{"formula": "CsRb3Te2", "sg": "P-4m2", "xc": "DFT (LDA)", "remark": "doubtful: it includes the strain energy of another functional's geometry", "formation enthalpy [eV atom⁻¹]": -1.07}
{"formula": "CdPbSeTe", "sg": "P3m1", "xc": "DFT (r2SCAN)", "cell volume per atom [Å³/atom]": 36.9}
{"formula": "Sr2CdSn3", "sg": "Cm", "xc": "vdW-DF-cx", "theoretical E_gap [eV]": 0.00}
{"formula": "Heusler Co2FeSn", "sg": "Fm-3m", "xc": "hybrid DFT (HSE06)", "cell volume per atom [Å³/atom]": 13.4}
{"formula": "Nb2CoAl8", "sg": "P4/mmm", "xc": "MACE-MPA-0 (machine-learned potential)", "remark": "without LO-TO splitting", "highest Γ-point phonon frequency [cm^-1]": 398}
{"formula": "Cu3Y2AlO6", "sg": "C2/m", "xc": "optPBE-vdW", "cell volume per atom [Å³/atom]": 13.8}
{"formula": "ScNb2Mn3", "sg": "P4/mmm", "case": "external pressure of 8 GPa", "xc": "r2SCAN+SOC", "remark": "doubtful: the cells may be in different spin or electronic states, so their differences needn't come from the stated change", "density of electronic states g(E) within roughly 0.2 eV on either side of the Fermi level [states/eV per atom]": 0.762, "largest local magnetic moment (spin contribution) [Bohr magnetons]": 0.918, "largest magnitude of the atomic orbital moment μL [Bohr magnetons]": 0.021}
{"formula": "TiPtGe", "sg": "P-6m2", "xc": "PBEsol+DMFT", "max. long-lived d moment (PM state) [Bohr magnetons]": 0.155, "max. d-shell μ_inst [Bohr magnetons]": 1.630, "quasiparticle mass enhancement factor m*/mb": 1.153}
{"formula": "ScAg2Al3", "sg": "P6/mmm", "case": "with the lattice vectors of ScCu2Al3", "xc": "PET-OMat-S (machine-learned potential)", "lowest optical-branch frequency at the BZ center (negative for an imaginary mode) [cm^-1]": -89.96}
{"formula": "HfPt3S8", "sg": "P-3m1", "case": "biaxially strained by -3% in the (0001) plane", "xc": "optB88-vdW", "cell volume per atom [Å³/atom]": 19.6}
{"formula": "Mg2ZrPt4Ge", "sg": "P4/mmm", "xc": "r2SCAN+SOC", "theoretical E_gap [eV]": 0.00}
{"formula": "YScGe", "sg": "P4/nmm", "xc": "PET-OMat-S (machine-learned potential)", "lowest optical-branch frequency at the BZ center (negative for an imaginary mode) [cm^-1]": 94.50}
{"formula": "RaSnF6", "sg": "R-3", "case": "external pressure of 12 GPa", "xc": "DFT (PBEsol)", "static εr": 7.2}
{"formula": "Ag2Al2STeSe2", "sg": "C2", "case": "biaxially strained by +0.5% in the (001) plane", "xc": "DFT (r2SCAN)", "strain energy [meV per atom]": 0.284, "⟨σ∥⟩ (tension positive) [GPa]": 0.356}
{"formula": "TiF", "sg": "R-3m", "case": "external pressure of 6 GPa", "xc": "r2SCAN+D3(BJ)-ATM", "density of electronic states g(E) within roughly 0.2 eV on either side of the Fermi level [states/eV per atom]": 0.305, "Fermi-surface average of vF [10⁵ m/s]": 1.686}
{"formula": "AgAl3", "sg": "Pmmm", "case": "with the lattice vectors of NiAl3", "xc": "DFT (r2SCAN)", "lowest optical-branch frequency at the BZ center (negative for an imaginary mode) [cm^-1]": 149.3}